## InK15Rb16O8Cl16 (Cm)
r2SCAN+rVV10 results
heat of formation: -1.79 eV atom⁻¹

## Ca3V2H4Si2O8 (I-42d)
r²SCAN results
heat of formation: -2.33 eV atom⁻¹

## Ga2Hf5B8 (P-6m2)
r²SCAN results
heat of formation: -0.90 eV atom⁻¹

## Tl2Zr2Hf2C3 (P-3m1), without spin polarization
r²SCAN results
heat of formation: -0.74 eV atom⁻¹

## MgZnO2 (Cmmm)
SCAN results
heat of formation: -2.24 eV atom⁻¹

## GaSc2O (P63/mmc)
r²SCAN results
heat of formation: -1.86 eV atom⁻¹

## TaScN (P4/nmm)
r²SCAN results
heat of formation: -1.37 eV atom⁻¹

## Mo3NbAl8N16H8 (P63/mmc)
GGA-PBEsol results
heat of formation: -0.93 eV atom⁻¹

## Pd2KAs2 (Pnma)
r²SCAN results
heat of formation: -0.42 eV atom⁻¹

## Ni3Ce (R-3m)
r2SCAN+rVV10 results
heat of formation: -0.32 eV atom⁻¹

## higher manganese silicide Mn4Si7
HSE results
heat of formation: 0.09 eV atom⁻¹
measured: formation enthalpy -308.5 kJ/mol (298 K)

## ThP2O7 (P212121)
r²SCAN results
heat of formation: -2.97 eV atom⁻¹

## Ag2Hf2N (R-3m)
r²SCAN results
heat of formation: -0.71 eV atom⁻¹

## TaRhO4 (P2/c)
HSEsol results
heat of formation: -2.15 eV atom⁻¹

## InAgGeS4 (I-4)
r²SCAN results
heat of formation: -0.51 eV atom⁻¹

## Mg3Cs4F10 (I4/mmm)
r2SCAN+rVV10 results
heat of formation: -3.47 eV atom⁻¹

## Li2La8Si6O24(O2) (P3)
r²SCAN results
heat of formation: -3.33 eV atom⁻¹

## La3ThNb8Al16 (I4/mmm)
r²SCAN results
heat of formation: -0.41 eV atom⁻¹

## WSc6N8 (R3m)
r²SCAN results
heat of formation: -1.80 eV atom⁻¹

## Tl2UO4 (Cmce)
r2SCAN+rVV10 results
heat of formation: -2.28 eV atom⁻¹

## BaBi2O6 (P-31m)
r²SCAN results
heat of formation: -1.50 eV atom⁻¹

## EuBaO2 (R-3m)
r²SCAN results
heat of formation: -2.87 eV atom⁻¹

## Mn8LaSr7Se8O48 (P1)
r2SCAN+U results
heat of formation: -1.85 eV atom⁻¹

## MgW6O12 (R-3)
r²SCAN results
heat of formation: -2.13 eV atom⁻¹

## Zr4CN3 (R-3m)
r²SCAN results
heat of formation: -1.73 eV atom⁻¹

## RuSc3Br4 (I4/m)
r2SCAN+rVV10 results
heat of formation: -1.45 eV atom⁻¹

## Sc2BeMgO5 (Pbam)
r²SCAN results
heat of formation: -3.41 eV atom⁻¹

## Pd2Ta5Mo2N6 (R3m)
r2SCAN+rVV10 results
heat of formation: -0.85 eV atom⁻¹

## KBa7Hf8N16 (Amm2)
r²SCAN results
heat of formation: -1.49 eV atom⁻¹

## Ti4Rb5O6F9 (C2/c)
HSE results
heat of formation: -3.13 eV atom⁻¹

## ScPd2 (I4/mmm)
r²SCAN results
heat of formation: -0.80 eV atom⁻¹

## Cd3Zr8Mg2Na2N4 (P-3m1)
r²SCAN results
heat of formation: -0.86 eV atom⁻¹